Computed values

compound & case & method & remark & stable charge state at the a-InGaZnO4 VBM [e] & most stable charge state when EF lies at the CBM of a-InGaZnO4 [e] \\
\hline
V_O + NH complex near the a-SiO2/a-InGaZnO4 interface & 1.2 Å into the amorphous InGaZnO4 from interface 2 & HISS & one site in one model; shallow levels aren't counted; the passivant doesn't stay bonded at the defect & 2 & 0.00 \\
vacant O site with 2 N occupying 2 adjacent O sites, near the amorphous Al2O3/amorphous InGaZnO4 interface & 2.4 Å into the amorphous InGaZnO4 from interface 1 & r2SCAN & one site in one model; shallow levels aren't counted; a nearby site is lower; a lower state of another sort isn't counted; the defect moves or rebonds away from this site; includes a wider rearrangement of the stack & 4 & 0.00 \\